According to r²SCAN, the oxygen vacancy near the interface between nitrided SiO2 and the polar faces of 4H-SiC (interface 1: nitrided SiO2/4H-SiC(0001), Si face, depth into amorphous SiO2: 0.9 Å, site coordination: 2 Si) (remark: one site in one model; a metastable level in HSE06; the same calculation in HSE06 missed its lab check) has an ε(+2/+1) − E_VBM, 4H-SiC of 0.01 eV.